Calculated properties

[CCSD(T)//ωB97X-D3(BJ)] gas-phase dissociative electron attachment e⁻ + SiEt(NMe2)2 → Si(NMe2)2 + C2H5⁻ (remark: not checked against measurements): minimum energy thermochemically required for the reaction at 0 K = 1.78 eV
[B2GP-PLYP-D3(BJ)//ωB97X-D3(BJ)] gas-phase dissociative electron attachment e⁻ + TeMe(OtBu) → Te(OtBu) + CH3⁻ (remark: not checked against measurements): minimum energy thermochemically required for the reaction at 0 K = 2.21 eV
[CCSD(T)//ωB97X-D3(BJ)] gas-phase dissociative ionization e⁻ + AlMe2(CH2SiMe3) → AlMe(CH2SiMe3) + CH3⁺ + 2 e⁻ (remark: not checked against measurements): minimum energy thermochemically required for the reaction at 0 K = 13.34 eV
[r²SCAN-D4//ωB97X-D3(BJ)] gas-phase dissociative ionization e⁻ + MoO(NMe2) → MoO + NMe2⁺ (rearranged) + 2 e⁻ (remark: not checked against measurements): minimum energy thermochemically required for the reaction at 0 K = 9.49 eV
[ωB97M-V//ωB97X-D3(BJ)] gas-phase dissociative ionization e⁻ + RuH(iPr-amd)(CO)2 → RuH(iPr-amd)(CO) + CO⁺ + 2 e⁻, iPr-amd: N,N'-diisopropylacetamidinato (remark: not checked against measurements): minimum energy thermochemically required for the reaction at 0 K = 16.29 eV
[r²SCAN-D4//ωB97X-D3(BJ)] the gas-phase dissociative electron attachment e⁻ + P(SiMe3)Cl2 → PCl2 + SiMe3⁻ (remark: not checked against measurements): minimum energy thermochemically required for the reaction at 0 K = 1.98 eV
[ωB97M-V//ωB97X-D3(BJ)] gas-phase ion-pair formation e⁻ + Mg(OiPr)2 → Mg(OiPr)⁻ + OiPr⁺ (rearranged) + e⁻ (remark: not checked against measurements): minimum energy thermochemically required for the reaction at 0 K = 8.39 eV
[r²SCAN-D4//ωB97X-D3(BJ)] gas-phase dissociative ionization e⁻ + Cr(CO)4(SMe2) → Cr(CO)3(SMe2) + CO⁺ + 2 e⁻ (remark: not checked against measurements): minimum energy thermochemically required for the reaction at 0 K = 15.80 eV
[CCSD(T)//ωB97X-D3(BJ)] gas-phase ion-pair formation e⁻ + SiMe3(OAc) → SiMe3⁺ + OAc⁻ + e⁻ (remark: not checked against measurements): minimum energy thermochemically required for the reaction at 0 K = 8.36 eV
[CCSD(T)//ωB97X-D3(BJ)] gas-phase dissociative electron attachment e⁻ + Cu(allyl)2 → Cu(allyl)⁻ + allyl (remark: not checked against measurements): minimum energy thermochemically required for the reaction at 0 K = 1.06 eV
[r²SCAN-D4//ωB97X-D3(BJ)] the gas-phase dissociative ionization e⁻ + Pt(OH)(hfac) → Pt(hfac)⁺ + OH + 2 e⁻, hfac: hexafluoroacetylacetonato (remark: not checked against measurements): minimum energy thermochemically required for the reaction at 0 K = 11.60 eV
[PBE0-D3(BJ)//ωB97X-D3(BJ)] gas-phase dissociative ionization e⁻ + HfBr(NMe2)2 → HfBr(NMe2) + NMe2⁺ (rearranged) + 2 e⁻ (remark: not checked against measurements; the spin-orbit correction may lower a closed shell slightly too much): minimum energy thermochemically required for the reaction at 0 K = 9.81 eV
[ωB97M-V//ωB97X-D3(BJ)] gas-phase ion-pair formation e⁻ + RhCp(CO)(thf) → RhCp(CO)⁻ + THF⁺ + e⁻, thf: tetrahydrofuran (remark: not checked against measurements): minimum energy thermochemically required for the reaction at 0 K = 8.76 eV
[PBE0-D3(BJ)//ωB97X-D3(BJ)] gas-phase dissociative ionization e⁻ + HfH(NMe2)2 → HfH(NMe2) + NMe2⁺ (rearranged) + 2 e⁻ (remark: not checked against measurements; the spin-orbit correction may lower a closed shell slightly too much): minimum energy thermochemically required for the reaction at 0 K = 9.89 eV
[CCSD(T)//ωB97X-D3(BJ)] the gas-phase dissociative electron attachment e⁻ + InMe(NMe3) → In(NMe3)⁻ (as loosely held pieces) + CH3 (remark: not checked against measurements): minimum energy thermochemically required for the reaction at 0 K = 2.27 eV
[r²SCAN-D4//ωB97X-D3(BJ)] gas-phase dissociative electron attachment e⁻ + InMe2(iPr-amd) → InMe(iPr-amd)⁻ + CH3, iPr-amd: N,N'-diisopropylacetamidinato (remark: not checked against measurements): minimum energy thermochemically required for the reaction at 0 K = 1.30 eV